{"compound": "Rb2TeCl3Br3", "space_group": "R3m", "method": "DFT (PBEsol)", "calculated smallest direct gap [eV]": 2.420}
{"compound": "HfSi3O8", "space_group": "P3m1", "method": "revTPSS", "calculated smallest direct gap [eV]": 4.944}